Calculated properties

Si₃₆N₂₂C₂₈H₅₄ model of a-SiCN:H at 39 at% H, reaction Si-CH3 + H2S → Si-SH + CH4 of one molecule with one Si-CH3 bond, at one 1.88 Å bond picked for a low transition state, with the attacked Si bonded to 1 N and 3 C, and the leaving C to 3 H and 1 Si at angles of 106°, 112° and 116° to the bond, with the molecule beside it, before it reacts / r2SCAN+rVV10 (remark: the glass is a bond-switching model) / leaving-group distance d(Si–C_lg) at the attacked Si: 1.88 Å / distance of the molecule's sulfur atom from the attacked silicon atom: 5.58 Å / distance d(S–H) between the molecule's S and the H being transferred: 1.34 Å / r(leaving C···transferred H): 3.00 Å
organosilicate glass (SiCOH) with 25% of its bridges as Si-CH₂-Si (Si₃₂C₁₆O₄₈H₃₂ model), reaction Si-C + HCl → Si-Cl + H-C of one molecule with one Si-C bond, at one 1.85 Å bond picked as typical, with the attacked Si bonded to 2 O and 2 C, and the leaving C to 2 H and 2 Si at angles of 110°, 110° and 111° to the bond, in the product / r2SCAN+rVV10 (remark: the glass is a bond-switching model) / leaving-group distance d(Si–C_lg) at the attacked Si: 3.67 Å / distance of the molecule's chlorine atom from the attacked silicon atom: 2.04 Å / distance d(Cl–H) between the molecule's Cl and the H being transferred: 2.43 Å / r(leaving C···transferred H): 1.08 Å
low-k organosilicate glass (SiCOH) with a 1:1 CH3:Si ratio (Si₂₂C₂₂O₃₃H₆₆ supercell), reaction Si-CH3 + H2O → Si-OH + CH4 of one molecule with one Si-CH3 bond, at one 1.83 Å bond picked for a low product, with the attacked Si bonded to 3 O and 1 C, and the leaving C to 3 H and 1 Si at angles of 108°, 111° and 113° to the bond, with the molecule beside it, before it reacts / r2SCAN+rVV10 (remark: the glass is a bond-switching model) / leaving-group distance d(Si–C_lg) at the attacked Si: 1.83 Å / distance of the molecule's oxygen atom from the attacked silicon atom: 3.82 Å / distance d(O–H) between the molecule's O and the H being transferred: 0.97 Å / r(leaving C···transferred H): 4.06 Å
non-crystalline SiC hydrogenated to 42 at.% H (cell formula Si₄₀C₄₄H₆₀), reaction Si-CH3 + NH3 → Si-NH2 + CH4 of one molecule with one Si-CH3 bond, at one 1.87 Å bond picked for a low transition state, with the attacked Si bonded to 1 H and 3 C, and the leaving C to 3 H and 1 Si at angles of 107°, 112° and 114° to the bond, with the molecule beside it, before it reacts / r2SCAN+rVV10 (remark: the glass is a bond-switching model) / leaving-group distance d(Si–C_lg) at the attacked Si: 1.88 Å / distance of the molecule's nitrogen atom from the attacked silicon atom: 3.21 Å / distance d(N–H) between the molecule's N and the H being transferred: 1.02 Å / r(leaving C···transferred H): 2.84 Å